Computed values

When Ga4InAsSb4 (010) in Cm, no. 8 (6.5 Å thick film) is calculated with HISS (remark: doubtful: it includes the strain energy of another functional's geometry), the surface energy per unit area is 0.60 J/m2. We ran DFT-r2SCAN on CoRh8 (001) in I4/mmm, no. 139 (7.5 Å thick film) (remark: not the ground state; doubtful: it includes the strain energy of another functional's geometry) and found that its surface energy per unit area is 2.51 J/m2. When NiHf4Ge (100) in I422, no. 97 (9.7 Å thick film) is calculated with DFT-PBEsol, the surface energy per unit area is 2.33 J/m2. When Al6Ag (11-20) in R-3m, no. 166 (7.2 Å thick film) is calculated with DFT-PBEsol, the surface energy per unit area is 1.09 J/m2. When 4H-Ag (11-20) in P63/mmc, no. 194 (8.6 Å thick film) is calculated with SCAN+rVV10 (remark: doubtful: it includes the strain energy of another functional's geometry), the surface energy per unit area is 1.25 J/m2. When Ag (Fm-3m) is measured, the mean surface energy is 1.13 J/m² (solid-vapor). When HgCd3S3Se (010) in Cm, no. 8 (4.2 Å thick film) is calculated with DFT-PBEsol, the surface energy per unit area is 0.28 J/m2. When the (110) surface of Rb2LaOsO6 in Fm-3m (9.0 Å film) is calculated with DFT-r2SCAN, the surface energy per unit area is 0.84 J/m2. When the (001) surface of EuCrO3 in Pnma (8.0 Å film) is calculated with DFT-PBEsol (remark: not the ground state; doubtful: a label or description may not fit the structure that was computed), the surface energy per unit area is 1.28 J/m2. We ran HSEsol+SOC on the (110) surface of AuInSn in F-43m (4.7 Å film) (remark: doubtful: it includes the strain energy of another functional's geometry) and found that its surface energy per unit area is 0.75 J/m2. We ran MACE-MPA-0 (machine-learned potential) on Ta3AsP2 (11-20) in P-6m2, no. 187 (8.3 Å thick film) and found that its surface energy per unit area is 1.90 J/m2. When Pt2Te (0001) in P63/mmc, no. 194 (13.0 Å thick film) is calculated with PET-OMat-S (machine-learned potential), the surface energy per unit area is 1.75 J/m2. When LaO2 (010) in Amm2, no. 38 (5.6 Å thick film) is calculated with MACE-MPA-0 (machine-learned potential), the surface energy per unit area is 1.04 J/m2. When Mn3Si (100) in Pmmn, no. 59 (8.2 Å thick film) is calculated with DFT-r2SCAN (remark: doubtful: it includes the strain energy of another functional's geometry), the surface energy per unit area is 2.19 J/m2. We ran r²SCAN+SOC on IrHf2Si2 (100) in P4/mbm, no. 127 (6.2 Å thick film) (remark: doubtful: it includes the strain energy of another functional's geometry) and found that its surface energy per unit area is 2.21 J/m2. When Al2BaS4 (100) in P4/nbm, no. 125 (11.5 Å thick film) is calculated with DFT-r2SCAN, the surface energy per unit area is 0.28 J/m2. When SiC (010) in Amm2, no. 38 (12.6 Å thick film) is calculated with DFT-HSE06 (remark: doubtful: it includes the strain energy of another functional's geometry), the surface energy per unit area is 2.62 J/m2. As measured, SiC (hexagonal, P63mc) has a mean surface energy of 3 J/m². When In4PAs3 (110) in Pmn21, no. 31 (8.3 Å thick film) is calculated with DFT-r2SCAN, the surface energy per unit area is 0.79 J/m2. When the (110) surface of V3Ni2 in I4/mmm (7.0 Å film) is calculated with BLYP (remark: doubtful: it includes the strain energy of another functional's geometry), the surface energy per unit area is 2.23 J/m2. We ran DFT-r2SCAN on the (010) surface of RbVO3 in Pbcm (5.7 Å film) and found that its surface energy per unit area is 0.26 J/m2. We ran PET-OMat-S (machine-learned potential) on VCa2O4 (010) in Pbam, no. 55 (13.7 Å thick film) and found that its surface energy per unit area is 1.19 J/m2. When GaAg2Sr2 (100) in C2/c, no. 15 (15.0 Å thick film) is calculated with DFT-HSE06 (remark: doubtful: it includes the strain energy of another functional's geometry), the surface energy per unit area is 0.53 J/m2. We ran PET-OMat-S (machine-learned potential) on Au2Pt (0001) in P-3m1, no. 164 (14.1 Å thick film) and found that its surface energy per unit area is 0.84 J/m2. When the (100) surface of CaCo2BP in I4mm (5.4 Å film) is calculated with DFT (LDA) (remark: doubtful: it includes the strain energy of another functional's geometry), the surface energy per unit area is 2.18 J/m2. When Au3O4 (010) in P21/c, no. 14 (13.6 Å thick film) is calculated with DFT-HSE06 (remark: doubtful: it includes the strain energy of another functional's geometry), the surface energy per unit area is 0.77 J/m2.